Calculated properties

According to DD-r2SCAN, Zn on Zr's site in monoclinic ZrO2 (space group P21/c) (net spin 1 μB at charge -1 and 0 μB at charge -2) (remark: one charge is never the lowest (negative U); such values missed their lab check) has a relaxation energy in charge state -1, from the equilibrium geometry of charge state -2 of 1.13 eV, a Huang-Rhys parameter for charge state -1, from the relaxed geometry of charge state -2 of 31, an effective phonon energy at charge -1, -1/-2 configuration coordinate of 31 meV, a relaxation energy in charge state -2, from the equilibrium geometry of charge state -1 of 1.50 eV, a Huang-Rhys parameter for charge state -2, from the relaxed geometry of charge state -1 of 39 and an effective phonon energy at charge -2, -1/-2 configuration coordinate of 34 meV.

According to DD-r2SCAN, Cr on Mg's site in MgO (space group Fm-3m) (net spin 3 μB at charge +1 and 4 μB at charge 0) (remark: such values missed their lab check) has a 0 K emission peak width (FWHM) for capture of a CBM electron by the +1 charge state of 0.84 eV and an emission linewidth at 0 K for hole capture by the 0 charge state of 0.79 eV.

According to DFT (PBEsol), diffusion of the pair of substitutional P and a vacancy on Rh sites along the Σ5 (310)[001] symmetric tilt grain boundary in CsCl-type RhAl (remark: not checked against measurements) has a migration energy barrier in the [001] direction of 1.94 eV.

At the PBE0-D3(BJ)/SMD//B3LYP-D4 level, the aqueous cleavage of the Si-N bond of SiF3-NHBH2 (a cluster model of SiBN) by acid hydrolysis with H3O⁺ (3 further explicit waters, etchant at 1 mol/L, associative path) (remark: this method missed its lab check; probably too high, as the hydronium must stay beside the bond) shows a ΔG(INT3, adduct) vs. separated reactants at 25 °C of 52.5 kJ mol⁻¹, a Gibbs free energy of TS4 (Si–N cleavage and H transfer) relative to the separated reactants at 25 °C of 86.8 kJ mol⁻¹ and a G_rel of the product complex (25 °C, reference: infinitely separated reactants) of 1.5 kJ mol⁻¹.

At the r2SCAN meta-GGA level, an O atom (bonded to 1 In, 1 Ga and 1 Zn; 3.60 Å from the defect) at an O vacancy (charge 0; the missing O was bonded to 1 In and 2 Ga; nearest metals Ga at 1.7 Å, Ga at 1.8 Å, In at 2.6 Å, In at 3.2 Å and Zn at 3.5 Å) in amorphous 2:3:1 indium-gallium-zinc oxide (remark: such values missed their lab check; a learned potential made the glass) shows a ¹⁷O NMR quadrupolar coupling parameter C_Q of 4.75 MHz and an EFG asymmetry parameter η of 0.87.

According to ωB97M-V//ωB97X-D3(BJ), the gas-phase reaction MoH2Cp2 + C6H5OH → MoH2(OC6H5)Cp + CpH (second reactant: a molecular model of a phenolic hydroxyl; surface modeled: an oxidised carbon mask, or a resist) (remark: not checked against measurements; part of the path wasn't followed, so the barrier may be higher) has an enthalpic barrier at 298 K from infinitely separated reactants along the singlet reaction path of 169.4 kJ mol⁻¹.

According to r2SCAN+rVV10, Zn/Ag(111) (single adatom) has a d_min(adatom–Ag) at the lowest-energy adsorption site of 2.61 Å, a z_ad − z_top(clean) at the lowest-energy site of 1.96 Å, a Bader charge at the preferred adsorption site of 0.19 e, a Hirshfeld spin moment (absolute value) of the adsorbed atom at its global-minimum adsorption site of 0.00 μ_B and a hcp−fcc hollow-site energy difference of 0.003 eV.

At the r2SCAN+rVV10 level, ZnEt2 adsorbed on bare α-Al2O3(1-102) (coverage 0.82 per nm², intact) shows a net Bader charge of the adsorbate of -0.08 e and a shift in the local vacuum level above the surface upon adsorption of -0.31 eV.